Computed values

| Compound | Space group | Case | Functional | Remark | Result |
|---|---|---|---|---|---|
| TaMoS2Se2 | P-6m2 | neutral missing Se atom (V_Se), 24-site supercell | PBE+D3(BJ) | - | average displacement of first-nearest-neighbor atoms away from the defect site -0.046 Å; maximum host-atom displacement 0.049 Å |
| ordered Ta0.5Nb0.5Al3 | C2/m | neutral Ta antisite on the Al site (Ta_Al) (next to 8 Al, 1 Nb and 3 Ta), 24-site supercell | DFT-PBE | - | average displacement of first-nearest-neighbor atoms away from the defect site -0.002 Å; maximum host-atom displacement 0.052 Å |
| Ta3WMo2 | Amm2 | neutral Ta antisite on the Mo site (Ta_Mo) (14-fold site), 36-site supercell | DFT-r2SCAN | doubtful: the result may have an error that comes from the set-up or the analysis | average displacement of first-nearest-neighbor atoms away from the defect site 0.014 Å |
| ScTaFe3Pt3 | P-4m2 | neutral Fe-on-Pt antisite (next to 4 Fe, 4 Pt and 4 Sc), under -1% of biaxial strain in the (001) plane, 32-atom cell | DFT-PBE | - | average displacement of first-nearest-neighbor atoms away from the defect site -0.021 Å; maximum host-atom displacement 0.043 Å |
| ordered ZnS0.4Te0.6 | Cm | neutral Zn antisite on the Te site (Zn_Te) (site 3 of 3), 30-site supercell | DFT-PBEsol | - | average displacement of first-nearest-neighbor atoms away from the defect site -0.169 Å; maximum host-atom displacement 0.815 Å |
| Al2PAs | R3m | neutral P vacancy, 28-atom cell | DFT-r2SCAN | - | average displacement of first-nearest-neighbor atoms away from the defect site -0.154 Å; maximum host-atom displacement 0.514 Å |
| YScAl2N4 | R-3m | neutral Y antisite on the Al site (Y_Al), 32-site supercell | DFT-PBEsol | - | average displacement of first-nearest-neighbor atoms away from the defect site 0.127 Å; maximum host-atom displacement 0.133 Å |
| Cd2Al3CrS8 | R-3m | neutral missing S atom (V_S) (next to 3 Al and 1 Cd), 28-site supercell | DFT-r2SCAN | - | average displacement of first-nearest-neighbor atoms away from the defect site -0.216 Å; maximum host-atom displacement 1.058 Å |
| SrMn2O4 | C2/c | neutral missing Sr atom (V_Sr), 28-site supercell | DFT-PBE | - | average displacement of first-nearest-neighbor atoms away from the defect site 0.225 Å; maximum host-atom displacement 0.670 Å |
| In3NPAs | Imm2 | neutral In vacancy (next to 2 N and 2 P), 30-atom cell | DFT-PBEsol | - | average displacement of first-nearest-neighbor atoms away from the defect site -0.193 Å; maximum host-atom displacement 0.829 Å |
| SrPd2Ge2 | I4/mmm | neutral Pd vacancy, 25-atom cell | DFT-PBE | - | average displacement of first-nearest-neighbor atoms away from the defect site -0.097 Å; maximum host-atom displacement 0.124 Å |
| HfZrC2 | Pmmn | neutral Zr vacancy, 32-atom cell | DFT-PBEsol | - | average displacement of first-nearest-neighbor atoms away from the defect site 0.091 Å; maximum host-atom displacement 0.097 Å |